1. [Bi(C$_{2}$H$_{6}$NO)(C$_{2}$H$_{8}$NO)(H$_{2}$O)$_{4}$]3+ cation in aqueous media, pentagonal bipyramidal, singlet, ligand bound by 1 alcohol O, 1 alcohol OH and 1 amine N, protonated at amine N and coordinated alcohol O; ligand, in any protonation state: ethanolamine: B3LYP-D4/C-PCM with 12 explicit outer waters average bismuth–alcohol O bond length 2.219 angstrom, mean bismuth–amine nitrogen bond length 2.399 angstrom, mean bond length from Bi to the ligand's alcohol OH 2.790 angstrom, mean Bi–O(water) bond distance 2.572 angstrom, number of solute–outer water hydrogen bonds with the solute as donor 10, number of H-bonds accepted from outer-shell waters 4